Relaxed structures from a DFT study of Cu(dmap)2 adsorbed on Al-terminated θ-CuAl2(001) precovered with 10.9 O per nm²

They can include metastable forms and reference structures, such as a clean host or a free molecule. Learned potentials proposed many of the starting structures, and made any amorphous part.

A slab (Al80C10Cu31H24N2O22), relaxed in rev-vdW-DF2 with the first 60 atoms held:
169
Lattice="13.5152 0 0 0 13.5152 0 0 0 27.5" pbc="T T F"
Al 2.275 0.068 6
Al 5.474 0.428 6
Al 13.447 2.275 6
Al 3.131 2.635 6
Al 7.681 2.771 6
Al 10.88 3.131 6
Al 5.338 4.978 6
Al 8.537 5.338 6
Al 13.087 5.474 6
Al 2.771 5.834 6
Al 10.744 7.681 6
Al 0.428 8.041 6
Al 4.978 8.177 6
Al 8.177 8.537 6
Al 2.635 10.384 6
Al 5.834 10.744 6
Al 10.384 10.88 6
Al 0.068 11.24 6
Al 8.041 13.087 6
Al 11.24 13.447 6
Cu 0 0 7.218
Cu 9.461 1.352 7.218
Cu 5.406 2.703 7.218
Cu 1.352 4.055 7.218
Cu 10.812 5.406 7.218
Cu 6.758 6.758 7.218
Cu 2.703 8.109 7.218
Cu 12.164 9.461 7.218
Cu 8.109 10.812 7.218
Cu 4.055 12.164 7.218
Al 3.987 0.924 8.435
Al 7.186 1.284 8.435
Al 11.736 1.419 8.435
Al 1.419 1.779 8.435
Al 9.393 3.627 8.435
Al 12.591 3.987 8.435
Al 3.627 4.122 8.435
Al 6.826 4.482 8.435
Al 1.284 6.33 8.435
Al 4.482 6.69 8.435
Al 9.033 6.826 8.435
Al 12.232 7.186 8.435
Al 6.69 9.033 8.435
Al 9.889 9.393 8.435
Al 0.924 9.529 8.435
Al 4.122 9.889 8.435
Al 12.096 11.736 8.435
Al 1.779 12.096 8.435
Al 6.33 12.232 8.435
Al 9.529 12.591 8.435
Cu 0 0 9.653
Cu 9.461 1.352 9.653
Cu 5.406 2.703 9.653
Cu 1.352 4.055 9.653
Cu 10.812 5.406 9.653
Cu 6.758 6.758 9.653
Cu 2.703 8.109 9.653
Cu 12.164 9.461 9.653
Cu 8.109 10.812 9.653
Cu 4.055 12.164 9.653
Al 5.651 0.378 10.654
Al 13.498 2.33 10.777
Al 7.703 2.851 10.839
Al 10.897 3.137 10.751
Al 5.308 4.894 10.85
Al 8.578 5.402 10.839
Al 13.108 5.456 10.813
Al 5.874 10.593 10.803
Al 2.355 0.134 10.931
Al 3.211 2.68 10.85
Al 4.888 8.004 10.91
Al 0.399 8.06 10.932
Al 8.065 8.496 10.87
Al 10.298 10.774 10.945
Al 11.138 13.457 10.857
Al 2.66 5.886 11.049
Al 10.73 7.613 10.959
Al 2.749 10.356 11.037
Al 8.21 12.924 10.964
Al 13.216 11.366 11.053
Cu 13.228 0.286 12.024
Cu 1.427 3.946 12.026
O 1.294 11.132 12.02
Cu 4.442 12.02 11.992
Cu 9.166 1.271 12.144
Cu 5.522 2.466 12.085
Cu 10.915 5.336 12.144
Cu 6.704 6.549 12.115
Cu 2.625 8.146 12.073
Cu 12.029 9.367 12.136
Cu 7.992 10.648 12.127
O 2.929 13.25 12.791
Al 9.41 3.702 13.171
Al 8.899 6.549 13.298
Al 6.924 0.756 13.377
Al 4.034 1.073 13.435
Al 12.976 4.458 13.392
Al 11.66 1.371 13.642
Al 6.865 8.848 13.614
Al 0.951 9.837 13.593
Al 1.562 12.289 13.641
Al 1.073 2.099 13.667
Al 3.15 4.142 13.743
Al 11.909 11.576 13.73
Al 9.352 12.336 13.7
O 10.119 2.208 13.804
Al 6.441 4.007 13.772
Al 12.615 7.623 13.812
Al 10.129 9.196 13.768
Al 6.215 11.728 13.77
O 0.705 0.357 13.882
Al 3.804 9.567 13.937
O 4.845 4.814 14.036
O 5.93 7.355 13.962
O 13.485 6.059 14.145
O 8.604 8.241 14.119
O 11.049 13.176 14.088
O 5.353 13.459 14.085
O 12.904 2.721 14.215
Al 1.747 7.05 14.204
O 2.87 2.301 14.274
O 2.491 10.768 14.268
O 0.051 11.311 14.286
O 7.706 12.769 14.329
O 5.565 10.094 14.366
O 10.301 10.867 14.418
O 0.568 8.413 14.627
O 2.706 5.628 14.721
Al 4.455 6.527 14.66
O 3.39 8.028 14.81
O 11.162 7.962 14.902
Cu 8.499 4.925 15.049
H 11.505 5.29 15.407
O 6.795 3.733 15.567
H 10.907 3.799 16.171
H 4.831 3.854 16.204
C 11.092 4.87 16.329
C 11.199 7.76 16.341
H 12.109 7.172 16.546
C 5.85 3.993 16.608
N 9.814 5.539 16.648
H 9.06 7.527 16.56
H 6.26 8.037 16.562
H 12.206 9.647 16.621
H 6.92 5.858 16.651
N 4.908 6.408 16.703
C 9.975 7.02 16.902
H 4.57 8.49 16.911
H 10.445 9.735 16.88
C 11.339 9.112 17.034
H 11.829 4.988 17.148
C 5.991 5.455 17.087
C 5.36 7.763 17.127
H 3.309 5.088 17.192
H 2.901 6.819 17.226
H 5.969 1.966 17.332
C 3.676 6.082 17.469
C 6.042 2.985 17.736
H 9.065 3.859 17.69
C 9.294 4.915 17.885
H 10.047 7.154 17.997
H 11.497 8.979 18.115
H 7.026 3.095 18.214
H 8.384 5.426 18.216
H 6.083 5.501 18.19
H 5.586 7.758 18.208
H 5.265 3.111 18.508
H 3.899 6.117 18.55
H 10.045 4.979 18.696

A slab (Al80C10Cu31H24N2O22), relaxed in rev-vdW-DF2 with the first 60 atoms held:
169
Lattice="13.5152 0 0 0 13.5152 0 0 0 27.5" pbc="T T F"
Al 2.275 0.068 6
Al 5.474 0.428 6
Al 13.447 2.275 6
Al 3.131 2.635 6
Al 7.681 2.771 6
Al 10.88 3.131 6
Al 5.338 4.978 6
Al 8.537 5.338 6
Al 13.087 5.474 6
Al 2.771 5.834 6
Al 10.744 7.681 6
Al 0.428 8.041 6
Al 4.978 8.177 6
Al 8.177 8.537 6
Al 2.635 10.384 6
Al 5.834 10.744 6
Al 10.384 10.88 6
Al 0.068 11.24 6
Al 8.041 13.087 6
Al 11.24 13.447 6
Cu 0 0 7.218
Cu 9.461 1.352 7.218
Cu 5.406 2.703 7.218
Cu 1.352 4.055 7.218
Cu 10.812 5.406 7.218
Cu 6.758 6.758 7.218
Cu 2.703 8.109 7.218
Cu 12.164 9.461 7.218
Cu 8.109 10.812 7.218
Cu 4.055 12.164 7.218
Al 3.987 0.924 8.435
Al 7.186 1.284 8.435
Al 11.736 1.419 8.435
Al 1.419 1.779 8.435
Al 9.393 3.627 8.435
Al 12.591 3.987 8.435
Al 3.627 4.122 8.435
Al 6.826 4.482 8.435
Al 1.284 6.33 8.435
Al 4.482 6.69 8.435
Al 9.033 6.826 8.435
Al 12.232 7.186 8.435
Al 6.69 9.033 8.435
Al 9.889 9.393 8.435
Al 0.924 9.529 8.435
Al 4.122 9.889 8.435
Al 12.096 11.736 8.435
Al 1.779 12.096 8.435
Al 6.33 12.232 8.435
Al 9.529 12.591 8.435
Cu 0 0 9.653
Cu 9.461 1.352 9.653
Cu 5.406 2.703 9.653
Cu 1.352 4.055 9.653
Cu 10.812 5.406 9.653
Cu 6.758 6.758 9.653
Cu 2.703 8.109 9.653
Cu 12.164 9.461 9.653
Cu 8.109 10.812 9.653
Cu 4.055 12.164 9.653
Al 5.027 8.312 10.623
Al 0.155 11.181 10.745
Al 2.244 0.009 10.798
Al 5.596 0.389 10.804
Al 13.423 2.185 10.814
Al 3.139 2.567 10.787
Al 7.653 2.687 10.83
Al 8.538 5.261 10.839
Al 8.234 8.542 10.823
Al 5.813 10.816 10.84
Al 0.293 7.91 10.861
Al 2.763 10.482 10.852
Al 10.302 10.687 10.944
Al 8.209 13.028 10.92
Al 11.224 13.364 10.891
Al 10.796 3.134 10.957
Al 2.394 5.947 10.995
Al 10.846 7.646 10.958
Al 5.482 4.939 11.113
Al 12.97 5.163 11.059
O 3.958 5.785 12.029
Cu 6.922 6.753 12.025
Cu 2.447 8.369 12.02
Cu 9.461 1.352 12.084
Cu 1.384 3.791 12.099
Cu 10.67 5.435 12.142
Cu 12.232 9.508 12.111
Cu 7.965 10.781 12.055
Cu 4.098 12.271 12.138
Cu 13.418 13.288 12.109
Cu 5.324 2.613 12.153
Al 3.79 1.016 13.087
Al 7.29 1.569 13.347
Al 0.816 1.762 13.37
Al 3.421 4.482 13.409
Al 6.255 11.982 13.398
Al 1.867 12.53 13.38
O 5.879 7.618 13.538
Al 12.305 7.388 13.613
Al 6.727 9.183 13.575
Al 9.827 9.615 13.628
Al 3.73 10.258 13.647
Al 4.237 6.897 13.724
Al 9.161 7.022 13.723
Al 11.779 12.114 13.691
Al 9.158 12.89 13.68
Al 9.205 4.106 13.761
Al 12.208 4.227 13.78
Al 6.601 4.734 13.765
O 3.387 8.507 13.806
Al 11.118 1.755 13.894
O 12.684 10.615 14.027
O 2.236 0.783 14.087
O 12.826 2.463 14.132
O 7.619 3.209 14.149
O 10.075 11.325 14.141
O 2.611 5.991 14.225
O 8.348 8.645 14.213
O 7.356 13.344 14.158
O 4.954 5.181 14.339
O 10.699 8.004 14.261
O 5.514 10.429 14.267
O 2.064 10.912 14.284
O 8.229 5.597 14.355
O 12.973 5.764 14.388
O 10.848 0.077 14.458
O 0.342 8.115 14.513
O 10.639 3.426 14.583
Al 0.587 9.908 14.791
Al 1.057 6.481 14.922
H 3.137 4.268 16.202
H 11.993 12.049 16.282
H 3.607 8.952 16.456
H 3.696 6.702 16.615
O 0.631 10.112 16.557
O 1.122 6.237 16.668
H 11.72 7.275 16.711
H 11.633 9.53 16.678
H 0.089 12.702 16.718
H 1.607 3.631 16.879
C 2.498 4.238 17.096
C 12.759 12.092 17.069
C 2.083 5.641 17.525
C 3.729 8.972 17.547
C 13.237 10.702 17.472
C 3.287 6.575 17.629
Cu 0.94 8.206 17.714
C 12.064 9.743 17.67
C 11.685 7.337 17.805
H 4.797 8.817 17.793
H 3.066 3.743 17.898
H 3.407 9.955 17.916
H 12.301 12.605 17.93
H 10.633 7.485 18.12
H 12.064 6.396 18.224
N 2.886 7.915 18.152
H 4.089 6.146 18.26
N 12.532 8.46 18.267
H 11.267 10.186 18.299
H 0.265 10.796 18.438
H 1.607 5.569 18.526
C 3.054 7.944 19.621
C 12.459 8.541 19.741
H 4.12 7.808 19.895
H 2.703 8.908 20.012
H 2.463 7.142 20.079
H 11.409 8.672 20.074
H 13.054 9.391 20.099
H 12.861 7.619 20.18

A slab (Al80C10Cu31H24N2O22), relaxed in rev-vdW-DF2 with the first 60 atoms held:
169
Lattice="13.5152 0 0 0 13.5152 0 0 0 27.5" pbc="T T F"
Al 2.275 0.068 6
Al 5.474 0.428 6
Al 13.447 2.275 6
Al 3.131 2.635 6
Al 7.681 2.771 6
Al 10.88 3.131 6
Al 5.338 4.978 6
Al 8.537 5.338 6
Al 13.087 5.474 6
Al 2.771 5.834 6
Al 10.744 7.681 6
Al 0.428 8.041 6
Al 4.978 8.177 6
Al 8.177 8.537 6
Al 2.635 10.384 6
Al 5.834 10.744 6
Al 10.384 10.88 6
Al 0.068 11.24 6
Al 8.041 13.087 6
Al 11.24 13.447 6
Cu 0 0 7.218
Cu 9.461 1.352 7.218
Cu 5.406 2.703 7.218
Cu 1.352 4.055 7.218
Cu 10.812 5.406 7.218
Cu 6.758 6.758 7.218
Cu 2.703 8.109 7.218
Cu 12.164 9.461 7.218
Cu 8.109 10.812 7.218
Cu 4.055 12.164 7.218
Al 3.987 0.924 8.435
Al 7.186 1.284 8.435
Al 11.736 1.419 8.435
Al 1.419 1.779 8.435
Al 9.393 3.627 8.435
Al 12.591 3.987 8.435
Al 3.627 4.122 8.435
Al 6.826 4.482 8.435
Al 1.284 6.33 8.435
Al 4.482 6.69 8.435
Al 9.033 6.826 8.435
Al 12.232 7.186 8.435
Al 6.69 9.033 8.435
Al 9.889 9.393 8.435
Al 0.924 9.529 8.435
Al 4.122 9.889 8.435
Al 12.096 11.736 8.435
Al 1.779 12.096 8.435
Al 6.33 12.232 8.435
Al 9.529 12.591 8.435
Cu 0 0 9.653
Cu 9.461 1.352 9.653
Cu 5.406 2.703 9.653
Cu 1.352 4.055 9.653
Cu 10.812 5.406 9.653
Cu 6.758 6.758 9.653
Cu 2.703 8.109 9.653
Cu 12.164 9.461 9.653
Cu 8.109 10.812 9.653
Cu 4.055 12.164 9.653
Al 10.945 3.077 10.691
Al 10.699 7.644 10.739
Al 2.378 0.184 10.765
Al 5.551 0.441 10.763
Al 7.669 2.9 10.815
Al 2.847 5.784 10.8
Al 4.991 8.248 10.836
Al 11.258 0.013 10.927
Al 0.05 2.342 10.91
Al 3.134 2.792 10.901
Al 5.432 4.958 10.889
Al 8.541 5.509 10.927
Al 0.414 8.004 10.856
Al 8.114 8.552 10.892
Al 10.367 10.916 10.866
Al 8.13 12.965 10.935
Al 5.904 10.86 10.952
Al 13.31 11.302 10.971
Al 13.105 5.367 11.06
Al 2.851 10.316 11.129
Cu 9.309 1.406 11.973
Cu 5.456 2.696 12.013
Cu 6.681 6.817 12.043
Cu 11.991 9.361 11.992
O 1.323 11.042 11.972
Cu 0.001 0.185 12.102
Cu 10.799 5.263 12.078
Cu 2.659 7.93 12.119
Cu 4.158 12.263 12.084
Cu 8.179 10.684 12.167
Cu 1.178 3.809 12.685
Al 1.176 6.273 13.161
Al 11.866 7.296 13.231
Al 4.512 0.807 13.335
Al 4.568 6.49 13.33
Al 12.285 3.325 13.421
Al 3.604 3.508 13.498
Al 11.056 0.642 13.591
Al 0.799 9.048 13.637
O 10.611 3.967 13.662
Al 8.475 6.482 13.732
Al 3.963 9.655 13.737
Al 1.438 11.609 13.723
Al 6.404 11.928 13.693
Al 6.425 8.676 13.788
Al 9.416 8.945 13.781
O 1.14 13.334 13.837
Al 6.477 3.957 13.863
Al 11.784 10.799 13.87
O 10.18 7.27 13.993
O 9.403 1.4 14.061
O 13.51 7.402 14.135
Al 9.307 11.65 14.077
O 10.952 12.449 14.102
O 5.956 0.162 14.208
O 4.76 4.822 14.212
O 5.662 10.334 14.227
Al 1.478 1.545 14.257
O 12.223 1.745 14.296
O 3.303 1.813 14.258
O 4.76 8.039 14.302
O 13.491 10.637 14.349
Al 7.637 0.845 14.42
O 8.043 4.871 14.352
O 2.368 10.163 14.365
Al 9.159 3.317 14.611
O 7.94 8.13 14.55
O 7.342 2.575 14.733
O 10.239 10.199 14.755
O 7.999 12.589 14.767
H 11.654 5.506 15.518
H 13.42 5.482 15.79
O 1.042 1.867 15.947
Cu 12.357 2.636 16.095
H 2.46 12.929 16.157
H 13.304 13.141 16.184
H 11.049 13.322 16.203
O 9.769 3.261 16.27
C 12.441 5.521 16.281
H 9.752 5.335 16.48
H 3.361 0.8 16.817
H 12.372 6.465 16.86
C 2.491 0.148 16.978
C 1.21 0.978 17.045
C 9.775 4.407 17.092
C 13.488 0.081 17.17
N 12.309 4.348 17.17
C 11.056 0.096 17.259
H 7.634 4.443 17.392
H 10.182 0.733 17.459
H 0.869 4.208 17.539
N 12.284 0.845 17.562
C 11.046 4.439 17.945
H 10.985 12.685 17.867
H 0.156 12.774 17.895
H 2.635 13.107 17.917
H 1.282 1.61 17.953
C 8.547 4.429 18.003
C 13.457 4.378 18.103
H 11.058 5.376 18.541
H 8.528 3.522 18.628
H 11.024 3.59 18.644
H 13.513 5.357 18.616
H 8.541 5.315 18.657
H 13.343 3.594 18.859
C 12.307 1.088 19.01
H 13.221 1.615 19.308
H 11.435 1.689 19.302
H 12.267 0.129 19.567

A slab (Al80C10Cu31H24N2O22), relaxed in rev-vdW-DF2 with the first 60 atoms held:
169
Lattice="13.5152 0 0 0 13.5152 0 0 0 27.5" pbc="T T F"
Al 2.275 0.068 6
Al 5.474 0.428 6
Al 13.447 2.275 6
Al 3.131 2.635 6
Al 7.681 2.771 6
Al 10.88 3.131 6
Al 5.338 4.978 6
Al 8.537 5.338 6
Al 13.087 5.474 6
Al 2.771 5.834 6
Al 10.744 7.681 6
Al 0.428 8.041 6
Al 4.978 8.177 6
Al 8.177 8.537 6
Al 2.635 10.384 6
Al 5.834 10.744 6
Al 10.384 10.88 6
Al 0.068 11.24 6
Al 8.041 13.087 6
Al 11.24 13.447 6
Cu 0 0 7.218
Cu 9.461 1.352 7.218
Cu 5.406 2.703 7.218
Cu 1.352 4.055 7.218
Cu 10.812 5.406 7.218
Cu 6.758 6.758 7.218
Cu 2.703 8.109 7.218
Cu 12.164 9.461 7.218
Cu 8.109 10.812 7.218
Cu 4.055 12.164 7.218
Al 3.987 0.924 8.435
Al 7.186 1.284 8.435
Al 11.736 1.419 8.435
Al 1.419 1.779 8.435
Al 9.393 3.627 8.435
Al 12.591 3.987 8.435
Al 3.627 4.122 8.435
Al 6.826 4.482 8.435
Al 1.284 6.33 8.435
Al 4.482 6.69 8.435
Al 9.033 6.826 8.435
Al 12.232 7.186 8.435
Al 6.69 9.033 8.435
Al 9.889 9.393 8.435
Al 0.924 9.529 8.435
Al 4.122 9.889 8.435
Al 12.096 11.736 8.435
Al 1.779 12.096 8.435
Al 6.33 12.232 8.435
Al 9.529 12.591 8.435
Cu 0 0 9.653
Cu 9.461 1.352 9.653
Cu 5.406 2.703 9.653
Cu 1.352 4.055 9.653
Cu 10.812 5.406 9.653
Cu 6.758 6.758 9.653
Cu 2.703 8.109 9.653
Cu 12.164 9.461 9.653
Cu 8.109 10.812 9.653
Cu 4.055 12.164 9.653
Al 3.112 2.582 10.623
Al 4.973 8.369 10.677
Al 2.418 10.521 10.707
Al 5.509 0.378 10.768
Al 10.681 7.68 10.807
Al 0.339 8.052 10.842
Al 8.117 8.578 10.822
Al 11.278 13.496 10.808
Al 2.302 0.002 10.868
Al 13.432 2.278 10.858
Al 7.641 2.683 10.932
Al 8.564 5.353 10.91
Al 5.964 10.864 10.932
Al 10.352 10.866 10.916
Al 10.776 3.175 10.962
Al 5.538 4.826 11.035
Al 13.055 5.37 11.002
Al 8.164 13.034 11.039
Al 2.509 5.932 11.105
Al 13.225 11.274 11.201
Cu 2.599 8.411 11.931
Cu 10.786 5.518 12.023
Cu 6.76 6.791 12.005
Cu 4.085 11.981 11.973
Cu 5.267 2.541 12.132
Cu 11.952 9.293 12.13
Cu 0.201 0.056 12.243
Cu 9.496 1.351 12.166
Cu 1.361 3.924 12.178
O 4.169 5.543 12.173
Cu 8.168 10.681 12.165
Cu 2.829 2.112 12.959
Al 4.65 0.413 13.36
Al 11.549 0.692 13.403
Al 4.03 7.07 13.483
Al 2.168 12.57 13.545
Al 3.718 4.295 13.568
Al 6.932 8.798 13.636
Al 9.199 3.348 13.677
Al 12.334 6.941 13.68
O 5.745 7.443 13.695
Al 4.018 10.301 13.715
Al 0.476 2.041 13.791
Al 1.223 5.845 13.82
Al 7.835 0.676 13.945
Al 6.595 3.631 13.872
O 7.985 4.822 13.906
Al 10.104 8.708 13.88
Al 6.78 11.699 13.88
Al 9.633 11.707 13.934
Al 9.37 6.074 13.989
O 3.168 8.636 13.99
O 0.578 7.568 14.063
O 8.478 7.872 14.107
Al 12.108 10.83 14.107
O 11.27 12.535 14.147
O 6.164 13.405 14.127
O 12.175 2.252 14.238
Al 1.312 9.329 14.208
O 3.106 0.429 14.266
O 2.402 10.934 14.342
O 2.963 5.835 14.365
O 5.798 10.204 14.381
O 7.809 2.384 14.531
O 13.079 5.327 14.494
O 10.813 7.192 14.635
O 10.308 4.368 14.688
O 10.408 10.255 14.717
O 8.318 12.573 14.738
O 5.195 4.331 14.817
Al 12.017 3.94 14.854
O 13.456 10.148 14.916
O 0.969 2.539 15.439
H 5.068 6.704 16.171
C 5.368 4.56 16.259
H 4.145 0.811 16.441
H 13.117 1.326 16.44
H 6.459 4.66 16.397
C 0.422 2.044 16.648
H 3.856 3.093 16.613
H 3.627 5.796 16.712
N 5.716 2.16 16.799
C 4.723 5.841 16.758
H 5.694 0.067 16.898
H 1.942 0.536 16.867
H 11.126 1.853 16.871
H 10.024 3.257 16.898
N 12.084 3.759 16.87
C 4.864 3.323 17
C 5.02 0.914 17.095
H 10.877 5.498 17.062
H 12.633 5.792 17.13
H 7.584 1.378 17.335
C 10.969 2.858 17.284
H 7.515 3.149 17.304
C 13.374 3.234 17.424
H 0.604 4.043 17.364
C 11.832 5.113 17.443
C 1.471 1.316 17.479
C 6.949 2.245 17.567
H 2.255 2.009 17.817
H 5.029 5.998 17.803
H 4.754 3.568 18.085
H 4.691 0.856 18.158
H 1.014 0.844 18.363
H 10.932 2.799 18.384
H 13.208 2.987 18.488
H 11.798 5.051 18.543
H 6.755 2.257 18.665

A slab (Al80C10Cu31H24N2O22), relaxed in rev-vdW-DF2 with the first 60 atoms held:
169
Lattice="13.5152 0 0 0 13.5152 0 0 0 27.5" pbc="T T F"
Al 2.275 0.068 6
Al 5.474 0.428 6
Al 13.447 2.275 6
Al 3.131 2.635 6
Al 7.681 2.771 6
Al 10.88 3.131 6
Al 5.338 4.978 6
Al 8.537 5.338 6
Al 13.087 5.474 6
Al 2.771 5.834 6
Al 10.744 7.681 6
Al 0.428 8.041 6
Al 4.978 8.177 6
Al 8.177 8.537 6
Al 2.635 10.384 6
Al 5.834 10.744 6
Al 10.384 10.88 6
Al 0.068 11.24 6
Al 8.041 13.087 6
Al 11.24 13.447 6
Cu 0 0 7.218
Cu 9.461 1.352 7.218
Cu 5.406 2.703 7.218
Cu 1.352 4.055 7.218
Cu 10.812 5.406 7.218
Cu 6.758 6.758 7.218
Cu 2.703 8.109 7.218
Cu 12.164 9.461 7.218
Cu 8.109 10.812 7.218
Cu 4.055 12.164 7.218
Al 3.987 0.924 8.435
Al 7.186 1.284 8.435
Al 11.736 1.419 8.435
Al 1.419 1.779 8.435
Al 9.393 3.627 8.435
Al 12.591 3.987 8.435
Al 3.627 4.122 8.435
Al 6.826 4.482 8.435
Al 1.284 6.33 8.435
Al 4.482 6.69 8.435
Al 9.033 6.826 8.435
Al 12.232 7.186 8.435
Al 6.69 9.033 8.435
Al 9.889 9.393 8.435
Al 0.924 9.529 8.435
Al 4.122 9.889 8.435
Al 12.096 11.736 8.435
Al 1.779 12.096 8.435
Al 6.33 12.232 8.435
Al 9.529 12.591 8.435
Cu 0 0 9.653
Cu 9.461 1.352 9.653
Cu 5.406 2.703 9.653
Cu 1.352 4.055 9.653
Cu 10.812 5.406 9.653
Cu 6.758 6.758 9.653
Cu 2.703 8.109 9.653
Cu 12.164 9.461 9.653
Cu 8.109 10.812 9.653
Cu 4.055 12.164 9.653
Al 13.072 5.438 10.624
Al 10.672 7.805 10.657
Al 0.388 8.074 10.676
Al 10.474 11.156 10.675
Al 8.564 5.301 10.759
Al 2.798 5.774 10.801
Al 5.825 10.715 10.783
Al 0.197 11.253 10.832
Al 8.018 13.16 10.835
Al 2.268 13.504 10.823
Al 0.022 2.281 10.924
Al 7.636 2.678 10.944
Al 5.372 4.962 10.898
Al 8.07 8.533 10.854
Al 11.346 0.27 10.998
Al 5.244 0.541 10.959
Al 10.512 3.234 11.077
Al 4.911 8.019 11.052
Al 2.854 10.296 11.088
Cu 6.846 6.649 12.044
Cu 12.235 9.681 12.015
Cu 8.286 10.883 12.01
Cu 5.426 2.772 12.072
Cu 4.22 12.111 12.108
Cu 1.401 4.249 12.211
Cu 10.913 5.824 12.164
Cu 2.454 8.013 12.154
Al 3.035 2.163 12.312
Cu 11.698 1.944 12.763
Al 0.472 6.519 12.784
Al 12.498 4.188 13.23
Al 10.441 8.034 13.342
Cu 0.578 2.272 13.363
Al 8.773 5.713 13.419
Al 10.708 11.478 13.457
Al 6.155 11.146 13.573
Al 8.15 13.41 13.645
O 10.831 9.714 13.665
O 7.569 10.057 13.722
Al 7.435 8.301 13.81
Al 0.144 10.943 13.758
O 3.355 1.297 13.993
O 8.313 1.618 14.104
Al 7.032 2.984 14.085
Al 5.705 6.05 14.084
O 12.315 12.108 14.121
Al 9.802 2.693 14.159
O 8.576 4.099 14.203
O 8.962 7.429 14.243
O 1.701 11.741 14.195
O 9.527 12.511 14.182
Al 2.559 5.531 14.325
Cu 12.072 6.379 14.316
O 3.997 6.649 14.32
O 6.54 12.8 14.262
Al 4.986 0.286 14.358
Al 12.472 0.366 14.515
Al 4.466 3.161 14.495
Al 1.448 8.361 14.54
O 4.997 10.174 14.504
Al 3.362 10.985 14.485
Al 2.243 13.457 14.498
Al 4.466 8.431 14.626
O 0.7 0.741 14.726
O 5.884 4.381 14.678
O 0.153 9.485 14.717
O 5.678 1.872 14.946
O 6.122 7.713 14.906
O 3.112 4.067 15.063
O 2.907 9.229 15.139
O 3.768 12.669 15.216
O 1.523 6.681 15.459
O 10.577 2.589 15.736
H 11.637 9.013 16.017
H 0.106 4.446 16.105
H 10.137 8.039 16.178
H 10.169 12.575 16.286
N 11.95 6.946 16.354
H 11.576 11.504 16.433
H 10.189 5.796 16.534
N 12.038 0.046 16.632
H 9.512 1.042 16.619
C 11.153 8.189 16.558
H 0.233 12.298 16.722
H 1.718 4.312 16.829
H 11.674 4.862 16.771
C 0.958 6.34 16.762
H 13.51 8.247 16.834
C 11.106 12.412 16.828
C 10.237 1.842 16.876
C 0.759 4.839 16.902
C 11.197 5.826 16.971
C 13.246 7.201 17.055
H 0.526 0.485 17.198
C 13.333 13.166 17.253
C 11.524 1.216 17.412
H 12.3 1.998 17.394
H 8.737 3.258 17.522
H 1.703 6.665 17.515
H 11.098 8.422 17.639
H 0.299 4.62 17.878
H 10.916 12.283 17.908
C 9.596 2.723 17.95
H 11.105 5.981 18.065
H 13.054 7.139 18.146
H 10.315 3.469 18.324
H 13.162 12.89 18.308
H 11.389 0.878 18.457
H 9.242 2.121 18.801

A slab (Al80Cu30O20), relaxed in rev-vdW-DF2 with the first 60 atoms held:
130
Lattice="13.5152 0 0 0 13.5152 0 0 0 27.5" pbc="T T F"
Al 2.275 0.068 6
Al 5.474 0.428 6
Al 13.447 2.275 6
Al 3.131 2.635 6
Al 7.681 2.771 6
Al 10.88 3.131 6
Al 5.338 4.978 6
Al 8.537 5.338 6
Al 13.087 5.474 6
Al 2.771 5.834 6
Al 10.744 7.681 6
Al 0.428 8.041 6
Al 4.978 8.177 6
Al 8.177 8.537 6
Al 2.635 10.384 6
Al 5.834 10.744 6
Al 10.384 10.88 6
Al 0.068 11.24 6
Al 8.041 13.087 6
Al 11.24 13.447 6
Cu 0 0 7.218
Cu 9.461 1.352 7.218
Cu 5.406 2.703 7.218
Cu 1.352 4.055 7.218
Cu 10.812 5.406 7.218
Cu 6.758 6.758 7.218
Cu 2.703 8.109 7.218
Cu 12.164 9.461 7.218
Cu 8.109 10.812 7.218
Cu 4.055 12.164 7.218
Al 3.987 0.924 8.435
Al 7.186 1.284 8.435
Al 11.736 1.419 8.435
Al 1.419 1.779 8.435
Al 9.393 3.627 8.435
Al 12.591 3.987 8.435
Al 3.627 4.122 8.435
Al 6.826 4.482 8.435
Al 1.284 6.33 8.435
Al 4.482 6.69 8.435
Al 9.033 6.826 8.435
Al 12.232 7.186 8.435
Al 6.69 9.033 8.435
Al 9.889 9.393 8.435
Al 0.924 9.529 8.435
Al 4.122 9.889 8.435
Al 12.096 11.736 8.435
Al 1.779 12.096 8.435
Al 6.33 12.232 8.435
Al 9.529 12.591 8.435
Cu 0 0 9.653
Cu 9.461 1.352 9.653
Cu 5.406 2.703 9.653
Cu 1.352 4.055 9.653
Cu 10.812 5.406 9.653
Cu 6.758 6.758 9.653
Cu 2.703 8.109 9.653
Cu 12.164 9.461 9.653
Cu 8.109 10.812 9.653
Cu 4.055 12.164 9.653
Al 10.971 3.071 10.724
Al 2.361 0.166 10.761
Al 5.54 0.435 10.786
Al 3.129 2.758 10.846
Al 2.854 5.763 10.839
Al 10.721 7.647 10.758
Al 5.001 8.248 10.827
Al 11.194 0.012 10.936
Al 0.122 2.286 10.902
Al 7.672 2.873 10.905
Al 5.464 4.951 10.903
Al 8.566 5.512 10.935
Al 0.414 8.048 10.858
Al 8.127 8.546 10.884
Al 10.353 10.919 10.859
Al 13.331 11.271 10.948
Al 13.11 5.441 10.951
Al 5.909 10.892 10.97
Al 8.155 12.982 11.025
Al 2.869 10.325 11.127
Cu 13.407 0.056 12.013
Cu 9.331 1.421 12.014
Cu 5.37 2.689 12.032
Cu 11.975 9.405 12.005
O 1.336 11.03 11.966
Cu 10.869 5.346 12.071
Cu 6.7 6.819 12.05
Cu 2.653 7.942 12.118
Cu 4.124 12.287 12.113
Cu 8.182 10.666 12.168
Cu 1.273 4.007 12.388
Al 1.137 6.332 13.144
Al 12.381 3.514 13.24
Al 4.563 6.579 13.316
Al 11.832 7.363 13.292
Al 4.343 0.859 13.397
Al 3.534 3.567 13.46
Al 1.129 1.591 13.649
Al 11.273 0.802 13.671
Al 6.453 8.818 13.739
Al 0.841 9.058 13.702
Al 3.996 9.789 13.729
Al 1.435 11.624 13.717
Al 6.372 12.054 13.695
Al 6.449 4.102 13.76
O 10.768 4.061 13.839
Al 8.476 6.609 13.758
Al 9.387 9.073 13.849
O 1.001 13.318 13.808
Al 11.816 10.894 13.888
O 10.154 7.404 14.033
Al 9.376 11.821 13.983
O 12.703 1.899 14.101
Al 9.138 3.373 14.104
O 11.05 12.586 14.122
O 5.894 0.283 14.19
Al 7.657 0.939 14.182
O 9.635 1.547 14.216
O 2.932 1.889 14.157
O 4.709 4.893 14.175
O 13.495 7.42 14.156
O 4.787 8.161 14.227
O 5.678 10.458 14.25
O 8.101 4.944 14.277
O 2.372 10.175 14.366
O 13.508 10.63 14.352
O 7.423 2.676 14.526
O 7.91 8.229 14.575
O 7.993 12.705 14.614
O 10.241 10.357 14.738
